Simulation summary

We ran DFT-r2SCAN on BaSr3Zn (Pm-3m) and found that its nearest-neighbour bond length d(Sr–Zn) is 3.18 angstrom and its nearest-neighbour bond length d(Ba–Sr) is 4.50 angstrom.
When Mn2Pt3Ga (C2/m) is calculated with DFT-r2SCAN, the mean Mn Bader volume is 10.1 Å³, the mean Pt Bader volume is 18.9 Å³ and the mean Ga Bader volume is 11.2 Å³.
We ran DFT-r2SCAN on Ti4PdCu (P4/mmm) (remark: metallic, and in good metals electrons carry most of the heat) and found that its bulk modulus divided by modulus of rigidity is 2.44, its longitudinal elastic wave velocity (v_l) is 5.86 km/s, its transverse sound velocity is 3.02 km/s, its Debye sound velocity v_D is 3.38 km/s, its Debye temperature is 403 K and its minimum lattice thermal conductivity is 1.1 W/(m·K).
When Ba2(ClO2)4·7H2O (C2/c) is calculated with r²SCAN+rVV10 shifted to the HSE06 gap, the long-wavelength limit of the optical refractive index n_∞ is 1.65, the optical dielectric constant is 2.72, the refractive index n (λ = 589 nm) is 1.67, the zero-frequency electronic birefringence Δn(0) is 0.090, the Δn(589 nm) is 0.095 and the constringence is 52.